Computed values

wurtzite-type GaN with lithium substituted on 12.5% and titanium on 25% of the cation sites, stress-free, Ga30Ti12Li6N48 SQS supercell, one configuration; PBEsol (remark: not checked against measurements); open-circuit longitudinal sound velocity along the c axis 6.72 km s⁻¹
wurtzite ZnO with Mg on 50% of the cation sites, with the dopants confined to every second basal plane, stress-free, Zn24Mg24O48 cell; r²SCAN (remark: not checked against measurements); open-circuit longitudinal sound velocity along the c axis 7.07 km s⁻¹